We ran r2SCAN+rVV10 on the band of the N-H stretch of hydrogen-bonded NH2 bonded to Hf and Si (one mode per cell) at the reacting site after the step N-H* + Hf(NMe2)4 → N-Hf(NMe2)3* + HNMe2 on β-Si3N4(10-10) (NH2: 4.5 nm⁻², NH: 4.5 nm⁻²) (1.3 nm² cell) (remark: such values missed their lab check in r2SCAN+rVV10; the product may have lower forms) and found that its harm. freq. is 3149 cm-1 and its harmonic frequency ω of the deuterated analog (D for H) is 2294 cm-1.
We ran r2SCAN+rVV10 on an individual manganese atom adsorbed on the (111) surface of silver under an equibiaxial compressive strain of 3% and found that its adatom–Ag bond length (shortest) at the lowest-barrier diffusion transition state is 2.61 Å, its elevation above the unadsorbed surface's outermost atom at the activated state of the easiest hop is 2.09 Å, its net Bader charge at the saddle point of the lowest-energy hopping path is 0.56 e and its unsigned Hirshfeld spin moment of the adatom in the transition state for the easiest hop is 5.08 μB.